{"formula": "Cs2RbCeCl6", "sg": "Fm-3m", "xc": "r2SCAN+U", "highest NQR line (Cl) [MHz]": 0.844}